Calculations on HgPbSe2 in P3m1 with LDA yield a formation energy of -0.19 eV per atom.